{"compound": "Hf-Pt-Ag compound HfPt₂Ag", "space_group": "I4/mmm", "method": "r²SCAN", "interband ε2 (0.5 eV)": 0.33, "interband ε2 (0.75 eV)": 2.0, "interband ε2 (1 eV)": 4.7, "interband ε2 (1.25 eV)": 18, "interband ε2 (1.5 eV)": 27, "interband ε2 (2 eV)": 24}
{"compound": "Cu₆GaSi (copper gallium silicide)", "space_group": "P6̄m2", "method": "r²SCAN", "interband ε2 (3 eV)": 11, "interband ε2 (5 eV)": 8.1}
{"compound": "Y2Ir3PtSi4", "space_group": "P-4m2", "method": "r²SCAN", "interband ε2 (0.5 eV)": 43, "interband ε2 (0.75 eV)": 45, "interband ε2 (1 eV)": 45, "interband ε2 (1.25 eV)": 30, "interband ε2 (1.5 eV)": 21, "interband ε2 (2 eV)": 16}
{"compound": "In-Sn-Bi compound InSn₄Bi", "space_group": "C2/m", "method": "r²SCAN", "interband ε2 (0.5 eV)": 214, "interband ε2 (0.75 eV)": 131, "interband ε2 (1 eV)": 81, "interband ε2 (1.25 eV)": 55, "interband ε2 (1.5 eV)": 40, "interband ε2 (2 eV)": 23}
{"compound": "Sc-Co-Ni-Ir compound Sc₄Co₂NiIr", "space_group": "R3̄m", "method": "r²SCAN", "interband ε2 (3 eV)": 14, "interband ε2 (5 eV)": 12}
{"compound": "Y-Pt-In compound YPt₄In", "space_group": "F4̄3m", "method": "r²SCAN", "interband ε2 (3 eV)": 14, "interband ε2 (5 eV)": 7.0}
{"compound": "Y6Si2BiTe3", "space_group": "C2/m", "method": "r²SCAN+rVV10", "interband ε2 (0.5 eV)": 0.48, "interband ε2 (0.75 eV)": 0.30, "interband ε2 (1 eV)": 1.5, "interband ε2 (1.25 eV)": 6.9, "interband ε2 (1.5 eV)": 12, "interband ε2 (2 eV)": 10}
{"compound": "Y-Ni-Al compound YNiAl₃", "space_group": "Pnma", "method": "r²SCAN", "interband ε2 (3 eV)": 17, "interband ε2 (5 eV)": 9.3}
{"compound": "AlSrGeF", "space_group": "P4/nmm", "method": "r²SCAN", "interband ε2 (3 eV)": 23, "interband ε2 (5 eV)": 8.9}
{"compound": "Sc4PdAg2Al", "space_group": "R-3m", "method": "r²SCAN", "interband ε2 (3 eV)": 8.4, "interband ε2 (5 eV)": 9.1}
{"compound": "Nb-Ru compound Nb₃Ru", "space_group": "P4/mmm", "method": "r²SCAN", "interband ε2 (0.5 eV)": 76, "interband ε2 (0.75 eV)": 67, "interband ε2 (1 eV)": 50, "interband ε2 (1.25 eV)": 45, "interband ε2 (1.5 eV)": 52, "interband ε2 (2 eV)": 43}
{"compound": "Ag-Au-Bi compound Ag₆AuBi", "space_group": "P4/mmm", "method": "r²SCAN", "interband ε2 (0.5 eV)": 81, "interband ε2 (0.75 eV)": 64, "interband ε2 (1 eV)": 41, "interband ε2 (1.25 eV)": 23, "interband ε2 (1.5 eV)": 19, "interband ε2 (2 eV)": 11}